When epsilon-nickel nitride (under biaxial strain of -1.2% in the (10-10) plane) is calculated with GGA-PBEsol, the min. optical phonon freq. at Γ (imag. as negative) is 152.6 1/cm.
When SrTiF6 (strontium hexafluorotitanate) (space group R-3m, rhombohedral) is calculated with r²SCAN, the min. optical phonon freq. at Γ (imag. as negative) is -48.04 1/cm, the average high-frequency dielectric constant is 2.518, the static refractive index n(0) averaged over directions is 1.587 and the birefringence (n_e − n_o) is 0.041.